DFT results

α-aluminum(III) oxide, hafnium replacing aluminum paired with nitrogen replacing oxygen, in its lowest form at each charge
functional: DD-r2SCAN
remark: not checked against measurements
transition level above valence band (+1/0): 3.32 eV
pressure coefficient of the transition level's height above the valence band (+1/0): 0 meV/GPa
pressure coefficient of the transition level's depth below the conduction band (+1/0): 50 meV/GPa